First-principles data

Formula & Symmetry & System & Theory & Remark & Result & experiment \\
\hline
Na2LiSbSe4 & #82 & - & GGA-PBEsol & doubtful: it relaxed to a cell whose proportions differ from the given one's by over 8% & ΔEf -0.70 eV/atom & - \\
IrAg2Cu2Al5 & #8 & - & HSE03 & - & N(E) within ~0.2 eV of EF 0.234 states/eV per atom & - \\
Mn2V3GaS8 & R-3m & - & GGA-PBEsol & not the ground state & calculated band gap 0.00 eV & - \\
Fe7Re6 & #166 & - & PET-OMat-S (machine-learned potential) & - & ΔEf -0.05 eV/atom & - \\
Pd2PtCu5 & Cmmm & - & GGA-PBEsol & - & N(E) within ~0.2 eV of EF 0.519 states/eV per atom & - \\
NbWMoSe6 & #8 & -3% (010) biaxial strain, out-of-plane dimension fixed & rVV10 & - & calculated band gap 0.00 eV & - \\
Fe3B & I-42m & +3% biaxial strain in the (001) plane, other dimensions held & r2SCAN meta-GGA & - & N(E) within ~0.4 eV of EF 0.565 states/eV per atom; near-EF spin polarization -35.78 %; maximum atom-resolved spin moment 2.576 Bohr magnetons & - \\
CrSnO2 & P63/mmc & spins parallel & r2SCAN+SOC & - & maximum atom-resolved spin moment 2.908 Bohr magnetons; maximum absolute local orbital moment 0.026 Bohr magnetons & - \\
Ti5Fe & #65 & - & DFT-LDA & - & calculated band gap 0.00 eV & - \\
Ni3Co & #194 & +2.4% (0001) biaxial strain, out-of-plane dimension fixed & HSE06 hybrid DFT & doubtful: the cells may be in different spin or electronic states, so their differences needn't come from the stated change & N(E) within ~0.2 eV of EF 0.415 states/eV per atom; near-EF spin polarization -53.28 %; maximum atom-resolved spin moment 2.141 Bohr magnetons & unstrained Ni3Co (Fm-3m): ordered moment = 1.9 μB (for Co, neutron diffraction) \\
CuCoRhF6 & P312 & spins parallel & r2SCAN meta-GGA & - & maximum atom-resolved spin moment 2.673 Bohr magnetons & - \\
NbZn4 & R-3m & - & r2SCAN+rVV10 & - & N(E) within ~0.2 eV of EF 0.457 states/eV per atom & - \\